Computed values

According to a dielectric-dependent hybrid+SOC, BaTiO3/SrTiO3 on BaTiO3(001) (remark: this method failed a lab check: barrier for electrons) has an electron barrier from the first layer into the second of 0.163 eV.
At the r2SCAN+rVV10 level, P63mc CdSe(10-10) on Cmcm Al2TiO5(011) shows a work of separation of 0.303 J/m², a shortest distance across of 2.47 Å and an interface dipole of 0.419 eV.